formula & symmetry & case & method & remark & calculated band gap [eV] \\
\hline
orthorhombic Zn2Hg2S3Te & Pmmm & - & DFT (LDA) & - & 0.00 \\
cubic SrMnSn3 & Pm-3m & - & PBEsol+DMFT & not the ground state & 0.00 \\
triclinic C46H54Si2 & P-1 & at 2 GPa & vdW-DF-cx & - & 1.06 \\
tetragonal Li2BaCrO4 & I-42m & ↑↓↑↓ spin order & DFT (PBEsol) & - & 0.98 \\
triclinic C6H2B2Cl2Se4 & P-1 & under biaxial strain of -1% in the (001) plane & DD-r2SCANH & - & 5.01 \\
orthorhombic Mg4SSe2Te & C222 & ε_[001] = +1.6%, uniaxial & hybrid DFT (HSE06) & - & 3.21 \\
monoclinic CuCdGaS3 & Cm & - & HSE12 & - & 1.79 \\
hexagonal Ti5Pb3 & P6_3/mcm & - & mBEEF & - & 0.00 \\